{"compound": "Ba2BiSbO6", "space_group": "#12", "method": "GGA-PBEsol", "calculated band gap [eV]": 1.74}
{"compound": "hcp Gd", "method": "r2SCAN+SOC", "magnetization M [Bohr magnetons per atom]": 7.90, "observed": "saturation moment per atom = 7.55 μB (0 K)"}
{"compound": "Mn2Fe9Co", "space_group": "P-6m2", "system": "-3% uniaxial strain along [0001]", "method": "GGA-PBEsol", "remark": "doubtful", "average lateral strain [%]": 0.699}
{"compound": "Sc2NiAl3", "space_group": "#166", "method": "HSE06", "calculated band gap [eV]": 0.00}
{"compound": "BaCaZr2O6", "space_group": "#123", "system": "on the lattice of BaCaTi2O6", "method": "evGW0@r2SCAN", "calculated smallest direct gap [eV]": 5.496}
{"compound": "CoNi7B4", "space_group": "Cmm2", "method": "PET-OMat-S (machine-learned potential)", "volume per atom [Å3/atom]": 8.7}
{"compound": "Al3B2As4Sb", "space_group": "#8", "method": "GGA-PBEsol", "volume per atom [Å3/atom]": 19.9}
{"compound": "L12 Fe3Pt", "space_group": "Pm-3m", "system": "+4.5% uniaxial strain along [110]", "method": "r2SCAN+SOC", "remark": "doubtful: the cells may differ in a second way, such as a distortion that only some of them made, so their differences needn't come from the stated change", "electronic density of states near the Fermi level (within about 0.2 eV) [states/eV per atom]": 0.626}
{"compound": "NaScAg2Cl6", "space_group": "R3", "method": "GGA-PBEsol", "ΔHf [eV atom⁻¹]": -1.42}
{"compound": "Ca2Ga2O5", "space_group": "#46", "system": "-1.2% uniaxial strain along [010]", "method": "r²SCAN", "volume per atom [Å3/atom]": 12.1}
{"compound": "CrNiSi", "space_group": "#62", "system": "spins up-down-up-down", "method": "r²SCAN", "remark": "doubtful", "volume per atom [Å3/atom]": 12.5}
{"compound": "NbSTe", "space_group": "#8", "method": "rVV10", "volume per atom [Å3/atom]": 24.4}